compound; space group; method; remark; enthalpy of formation [eV per atom]
Mg4Pd3In; P4/mmm, no. 123; GGA-PBEsol; -; -0.55
Ca3SiS; Imma; r2SCAN meta-GGA; -; -1.14
RuRh8; I4/mmm, no. 139; PET-OMat-S (machine-learned potential); -; 0.00
Ba2SrCaSe3S; P1, no. 1; MS1; doubtful: it includes the strain energy of another functional's geometry; -2.20